[r²SCAN] intermetallic CuSn2 [I4/mcm, tetragonal]: volume-normalised absorption cross-section of a small spherical particle in water over 400–700 nm = 6.4 μm²/μm³, volume-normalised absorption cross-section of a small spherical particle in water over 700–1350 nm = 1.8 μm²/μm³
[r²SCAN+U+rVV10] NiNpCl6 (nickel neptunium chloride) [P-31m, trigonal]: absolute value of the nuclear quadrupole coupling constant of chlorine = 16.8 MHz, position of the highest-frequency peak in the chlorine NQR spectrum = 9.11 MHz
[r²SCAN+rVV10] Cu(NH3)2CO3 [P21/c, monoclinic]: Pugh's ratio B/G = 2.15, longitudinal acoustic velocity = 4.44 km/s, shear sound velocity = 2.38 km/s, average acoustic velocity = 2.66 km/s, Debye temperature = 394 K, minimum lattice thermal conductivity κ_min = 1.3 W/(m K)
[r²SCAN] Sr5MgGa4 [P4/mmm]: cell volume per atom = 30.6 A^3/atom
[r²SCAN] intermetallic Ba2Pt4ZnSn3 [P-4m2, tetragonal]: bare Drude plasma energy = 4.12 eV, minimum unscreened plasma energy over polarizations = 3.14 eV, lowest plasmon frequency = 11.64 eV, plasmonic figure of merit −ε′/ε″ at 633 nm = 0.39, solar absorptance of an opaque sample = 40 %, T_vis of a 10 nm film = 34 %
[r²SCAN] Sc8RhAg2 [C2/m]: electric field gradient Vzz at Rh = -8.06 ×10²¹ V/m², ηQ(Rh) = 0.12, electric field gradient Vzz at Ag = -8.36 ×10²¹ V/m², ηQ(Ag) = 0.38
[r²SCAN] intermetallic Sr2Ir3ZnSn4 [P-4m2, tetragonal]: reflectivity for light of wavelength 450 nm = 48 %, reflectivity for light of wavelength 550 nm = 57 %, reflectivity for light of wavelength 633 nm = 52 %, reflectivity for light of wavelength 650 nm = 54 %
[r²SCAN+U+rVV10] CsTl2MnBr5 (cesium thallium manganese bromide) [I4/mcm, tetragonal]: electric field gradient Vzz at Cs = -1.51 ×10²¹ V/m², ηQ(Cs) = 0.00, absolute value of the nuclear quadrupole coupling constant of cesium = 0.125 MHz, position of the highest-frequency peak in the cesium NQR spectrum = 0.027 MHz, electric field gradient Vzz at Tl = -8.02 ×10²¹ V/m², ηQ(Tl) = 0.34
[r²SCAN] perovskite-type LaRh3B: La 5d PDOS per atom integrated over occupied states = 2.1, DOS-weighted average of E − EF over occupied La 5d states = -2.67 eV, La 4f PDOS per atom integrated over occupied states = 0.3, DOS-weighted average of E − EF over occupied La 4f states = -1.93 eV, Rh 4d PDOS per atom integrated over occupied states = 8.2, DOS-weighted average of E − EF over occupied Rh 4d states = -2.36 eV
[r²SCAN] intermetallic Ni3Pt [I4/mmm, tetragonal]: real part of the dielectric function at 633 nm = -14, ε2 at 633 nm = 24
[r²SCAN+rVV10] K2DyHoSe4 (potassium dysprosium holmium selenide) [P2/m, monoclinic]: average Bader charge of K = 0.80 e, average Bader charge of Dy = 1.90 e, average Bader charge of Ho = 1.91 e, average Bader charge of Se = -1.35 e
[r²SCAN+rVV10] Ca(BC4N4)2·3H2O [P-1]: O–H nearest-neighbor distance = 0.96 angstrom, C–N nearest-neighbor distance = 1.15 angstrom, B–C nearest-neighbor distance = 1.58 angstrom, Ca–O nearest-neighbor distance = 2.37 angstrom
[r²SCAN+rVV10] BaSrSb2As2 [Pm, monoclinic]: ε2 at 0.5 eV excluding the intraband (Drude) term = 33, ε2 at 0.75 eV excluding the intraband (Drude) term = 18, ε2 at 1 eV excluding the intraband (Drude) term = 14, ε2 at 1.25 eV excluding the intraband (Drude) term = 16, ε2 at 1.5 eV excluding the intraband (Drude) term = 16, ε2 at 2 eV excluding the intraband (Drude) term = 15
[r²SCAN+rVV10] ordered InTe0.5Se0.5 [P-6m2, hexagonal]: energy spacing of the two uppermost valence bands = 0.42 eV
[r²SCAN] MgAu4Ga [Cmmm]: absolute value of the nuclear quadrupole coupling constant of gallium = 7.76 MHz, position of the highest-frequency peak in the gallium NQR spectrum = 3.88 MHz
[r²SCAN+rVV10] C4H9N7 [P21/m, monoclinic]: convex hull distance ΔE_hull = 237 meV atom⁻¹, E_coh per atom = 4.28 eV per atom, crystal density = 1.48 g/cm^3